Fe2La3O3P2 [I4/mmm], [100]–[001] shear strain: +4.5%; WC; density of states within about 0.2 eV of the Fermi energy 0.390 states/eV per atom
InAl5Rb4 [Imm2], -1% biaxial strain parallel to (001); PBEsol; density of states within about 0.2 eV of the Fermi energy 0.100 states/eV per atom; strain energy Es 1.232 meV atom⁻¹; mean biaxial stress (tension positive) -0.598 GPa
Y2ZnIn [Fm-3m]; HSE06; density of states within about 0.2 eV of the Fermi energy 0.514 states/eV per atom; mean magnitude of the group velocity on the Fermi surface 4.638 10⁵ m/s
Hf3S5Te [P3m1]; vdW-DF-cx; density of states within about 0.2 eV of the Fermi energy 0.200 states/eV per atom
Fe2MnB2 [P4/mbm]; PBEsol+SOC; density of states within about 0.2 eV of the Fermi energy 0.843 states/eV per atom; highest spin moment of any atom 1.706 μB; largest magnitude of the atomic orbital moment μL 0.031 μB
Ni3PdFe3Mn [Imm2]; r2SCAN; density of states within about 0.2 eV of the Fermi energy 0.676 states/eV per atom; electron spin polarization in an energy window around EF -65.68 %; highest spin moment of any atom 3.564 μB
WCrN2 [Pmm2], -0.8% biaxial strain parallel to (001); AM05; density of states within about 0.2 eV of the Fermi energy 0.619 states/eV per atom; mean magnitude of the group velocity on the Fermi surface 3.343 10⁵ m/s
Ga4S2Se3Te [Pm]; HSE06+D3(BJ); density of states within about 0.2 eV of the Fermi energy 0.079 states/eV per atom
Ni6Sc2B [Fm-3m]; HSE12s; density of states within about 0.2 eV of the Fermi energy 0.644 states/eV per atom
L12 Ru3Nb, uniaxial ε_[110] = +2.4%, ε⊥ = 0; vdW-DF3-opt1; density of states within about 0.2 eV of the Fermi energy 1.187 states/eV per atom; mean magnitude of the group velocity on the Fermi surface 4.547 10⁵ m/s
Ag2SrSi2 [I4/mmm], -2% biaxial strain parallel to (001); r2SCAN+D3(BJ); density of states within about 0.2 eV of the Fermi energy 0.271 states/eV per atom
CaCu5-type lanthanum pentanickel; r2SCAN; density of states within about 0.2 eV of the Fermi energy 0.687 states/eV per atom; electron spin polarization in an energy window around EF -55.63 %; highest spin moment of any atom 0.425 μB